Computed values

InAlP2 [P-4m2], Cu on In's site, with the pure elements as reservoirs; HSE06 (remark: not checked against measurements); formation energy with Fermi level in mid gap: 1.59 eV; most stable charge with Fermi level in mid gap: -2 e; formation energy with Fermi level at valence band top (charge 0): 2.43 eV; formation energy with Fermi level at valence band top (charge -1): 2.82 eV; formation energy with Fermi level at valence band top (charge -2): 3.86 eV
Aurivillius-phase SBT [Cmc21], K_i center, with the pure elements as reservoirs; r2SCAN with HSE06 band edges (remark: a lower state may be missing; not checked against measurements); formation energy with Fermi level in mid gap: 0.40 eV; most stable charge with Fermi level in mid gap: 1 e
indium aluminum phosphide (InAl3P4) [P-43m], K_i center, an ordered alloy, with the pure elements as reservoirs; HSE06 (remark: a lower state may be missing; not checked against measurements); formation energy with Fermi level in mid gap: 3.16 eV; most stable charge with Fermi level in mid gap: 1 e; formation energy with Fermi level at valence band top (charge +1): 1.96 eV
gallium aluminum arsenide (Ga7AlAs8) [F-43m], Ca_Al center, an ordered alloy, with the pure elements as reservoirs; HSE06 (remark: not checked against measurements); formation energy with Fermi level in mid gap: 0.98 eV; most stable charge with Fermi level in mid gap: -1 e; formation energy with Fermi level at valence band top (charge 0): 1.45 eV; formation energy with Fermi level at valence band top (charge -1): 1.73 eV
cubic boron monoarsenide [F-43m], Au_B center, with the pure elements as reservoirs; r2SCAN with HSE06 band edges (remark: not converged with the cell's size; not checked against measurements); formation energy with Fermi level in mid gap: 3.83 eV; most stable charge with Fermi level in mid gap: 0.00 e
magnesium zinc selenide (MgZn7Se8) [F-43m], C_Zn center, an ordered alloy, on the 24g site with 4 Se neighbours at a mean 2.46 Å, with the pure elements as reservoirs; HSE06 (remark: not checked against measurements); formation energy with Fermi level in mid gap: 6.76 eV; most stable charge with Fermi level in mid gap: 1 e; formation energy with Fermi level at valence band top (charge +2): 4.65 eV; formation energy with Fermi level at valence band top (charge +1): 5.51 eV; formation energy with Fermi level at valence band top (charge 0): 7.07 eV; formation energy with Fermi level at valence band top (charge -1): 8.92 eV
alpha-beryllia, Au_Be center, with the pure elements as reservoirs; HSE06 (remark: not checked against measurements); formation energy with Fermi level in mid gap: 9.64 eV; most stable charge with Fermi level in mid gap: -1 e; formation energy with Fermi level at valence band top (charge +2): 7.71 eV; formation energy with Fermi level at valence band top (charge +1): 8.51 eV; formation energy with Fermi level at valence band top (charge 0): 11.05 eV; formation energy with Fermi level at valence band top (charge -1): 14.43 eV
2H-MoSe2 [P63/mmc], Bi on Se's site, with the pure elements as reservoirs; HSE06 (remark: not checked against measurements); formation energy with Fermi level in mid gap: 1.93 eV; most stable charge with Fermi level in mid gap: -1 e; formation energy with Fermi level at valence band top (charge 0): 2.41 eV; formation energy with Fermi level at valence band top (charge -1): 2.63 eV
rhombohedral barium titanium oxide [R3m], Rh_Ba center, with the pure elements as reservoirs; r2SCAN with HSE06 band edges (remark: not checked against measurements); formation energy with Fermi level in mid gap: 7.42 eV; most stable charge with Fermi level in mid gap: 1 e
scandium aluminum nitride (ScAl7N8) [Cm], Au_Al center, an ordered alloy, on the 2a site with 4 N neighbours at a mean 1.91 Å, with the pure elements as reservoirs; HSE06 (remark: not checked against measurements); formation energy with Fermi level in mid gap: 7.23 eV; most stable charge with Fermi level in mid gap: -2 e; formation energy with Fermi level at valence band top (charge +4): 6.34 eV; formation energy with Fermi level at valence band top (charge +1): 7.01 eV; formation energy with Fermi level at valence band top (charge 0): 8.18 eV; formation energy with Fermi level at valence band top (charge -1): 10.09 eV
magnesium aluminum oxide spinel [Fd-3m], Mn_Al center, with the pure elements as reservoirs; rev-vdW-DF2 with HSE06 band edges (remark: not checked against measurements); formation energy with Fermi level in mid gap: 3.83 eV; most stable charge with Fermi level in mid gap: 1 e
HfZrO4 [Cmmm], Pt on Zr's site, with the pure elements as reservoirs; r2SCAN with HSE06 band edges (remark: not checked against measurements); formation energy with Fermi level in mid gap: 9.68 eV; most stable charge with Fermi level in mid gap: 0.00 e
tungstic oxide (WO3) [P21/c], Ba_W center, with the pure elements as reservoirs; rev-vdW-DF2 with HSE06 band edges (remark: not converged with the cell's size; not checked against measurements); formation energy with Fermi level in mid gap: 6.07 eV; most stable charge with Fermi level in mid gap: 0.00 e
Ge4Se3S [P-1], Sr_Ge center, an ordered alloy, on the 2i site with 1 S + 2 Se neighbours at a mean 2.53 Å, with the pure elements as reservoirs; rev-vdW-DF2 with HSE06 band edges (remark: not converged with the cell's size; not checked against measurements); formation energy with Fermi level in mid gap: -3.26 eV; most stable charge with Fermi level in mid gap: 0.00 e
gallium aluminum phosphide (Ga3AlP4) [P-43m], Sr_Al center, an ordered alloy, with the pure elements as reservoirs; rev-vdW-DF2 with HSE06 band edges (remark: not converged with the cell's size; not checked against measurements); formation energy with Fermi level in mid gap: 2.13 eV; most stable charge with Fermi level in mid gap: -1 e
BiSbTe3 [P2/m], Au_Sb center, an ordered alloy, with the pure elements as reservoirs; r2SCAN+rVV10 with HSE06 band edges (remark: an unsure finite-size correction; not checked against measurements); formation energy with Fermi level in mid gap: 0.48 eV; most stable charge with Fermi level in mid gap: -2 e
indium aluminum nitride (InAl7N8) [Cm], Mn_i center, an ordered alloy, with the pure elements as reservoirs; rev-vdW-DF2 with HSE06 band edges (remark: a lower state may be missing; not checked against measurements); formation energy with Fermi level in mid gap: 4.77 eV; most stable charge with Fermi level in mid gap: 2 e
CdI2-type hafnium disulphide, Rh_Hf center, with the pure elements as reservoirs; rev-vdW-DF2 with HSE06 band edges (remark: not checked against measurements); formation energy with Fermi level in mid gap: 4.14 eV; most stable charge with Fermi level in mid gap: -1 e
Mg3CdTe4 [P-43m], P on Mg's site, an ordered alloy, in the growth that favours it most, with chemical potentials relative to the elements of -0.01 eV for P and -1.96 eV for Mg; r2SCAN+rVV10 with HSE06 band edges (remark: not checked against measurements); formation energy with Fermi level in mid gap: 2.16 eV
GeAsSe [Pnna], Te_Se center, with the pure elements as reservoirs; rev-vdW-DF2 with HSE06 band edges (remark: not checked against measurements); formation energy with Fermi level in mid gap: 0.48 eV; most stable charge with Fermi level in mid gap: 0.00 e
GaAl3P4 [P-43m], Bi on Ga's site, an ordered alloy, with the pure elements as reservoirs; rev-vdW-DF2 with HSE06 band edges (remark: not checked against measurements); formation energy with Fermi level in mid gap: 2.57 eV; most stable charge with Fermi level in mid gap: 0.00 e
rhombohedral Bi2Te3 [R-3m], interstitial Ru, with the pure elements as reservoirs; rev-vdW-DF2 with HSE06 band edges (remark: a lower state may be missing; not checked against measurements); formation energy with Fermi level in mid gap: 1.65 eV; most stable charge with Fermi level in mid gap: 2 e
magnesium zinc selenide (MgZnSe2) [P-4m2], Cu_i center, an ordered alloy, with the pure elements as reservoirs; rev-vdW-DF2 with HSE06 band edges (remark: a lower state may be missing; not checked against measurements); formation energy with Fermi level in mid gap: 1.05 eV; most stable charge with Fermi level in mid gap: 1 e
Zn4SeS3 [P-43m], Y_Zn center, an ordered alloy, with the pure elements as reservoirs; r2SCAN with HSE06 band edges (remark: not checked against measurements); formation energy with Fermi level in mid gap: -1.91 eV; most stable charge with Fermi level in mid gap: 1 e
sphalerite (zinc(II) sulfide), Cd_Zn center, with the pure elements as reservoirs; r2SCAN with HSE06 band edges (remark: not checked against measurements); formation energy with Fermi level in mid gap: 0.52 eV; most stable charge with Fermi level in mid gap: 0.00 e
orthorhombic Sb2Se3 [Pnma], Bi on Sb's site, on the 4c site with 6 Se neighbours at a mean 2.95 Å, with the pure elements as reservoirs; rev-vdW-DF2 with HSE06 band edges (remark: not checked against measurements); formation energy with Fermi level in mid gap: -0.27 eV; most stable charge with Fermi level in mid gap: 0.00 e
magnesium zinc oxide (MgZnO2) [Pmc21], Mo_Zn center, an ordered alloy, with the pure elements as reservoirs; rev-vdW-DF2 with HSE06 band edges (remark: an unsure finite-size correction; not checked against measurements); formation energy with Fermi level in mid gap: 0.44 eV; most stable charge with Fermi level in mid gap: 2 e
magnesium zinc selenide (MgZn3Se4) [P-43m], Rh_Zn center, an ordered alloy, with the pure elements as reservoirs; HSE06 (remark: a hybrid suits this metal reservoir poorly; not checked against measurements); formation energy with Fermi level in mid gap: 2.03 eV; most stable charge with Fermi level in mid gap: 0.00 e; formation energy with Fermi level at valence band top (charge +1): 1.64 eV; formation energy with Fermi level at valence band top (charge 0): 2.03 eV; formation energy with Fermi level at valence band top (charge -1): 4.10 eV
indium aluminum arsenide (InAl3As4) [P-43m], B_In center, an ordered alloy, with the pure elements as reservoirs; r2SCAN with HSE06 band edges (remark: not checked against measurements); formation energy with Fermi level in mid gap: 1.77 eV; most stable charge with Fermi level in mid gap: 0.00 e
Al4Sb3As [P-43m], Cl_As center, an ordered alloy, with the pure elements as reservoirs; r2SCAN+rVV10 with HSE06 band edges (remark: not checked against measurements); formation energy with Fermi level in mid gap: 1.01 eV; most stable charge with Fermi level in mid gap: 2 e
Ge4SeS3 [P-1], Sn_Ge center, an ordered alloy, on the 2i site with 3 S neighbours at a mean 2.44 Å, with the pure elements as reservoirs; r2SCAN+rVV10 with HSE06 band edges (remark: not checked against measurements); formation energy with Fermi level in mid gap: -0.48 eV; most stable charge with Fermi level in mid gap: 0.00 e
zinc-blende CdS [F-43m], interstitial Au, with the pure elements as reservoirs; rev-vdW-DF2 with HSE06 band edges (remark: a lower state may be missing; not checked against measurements); formation energy with Fermi level in mid gap: 1.14 eV; most stable charge with Fermi level in mid gap: 1 e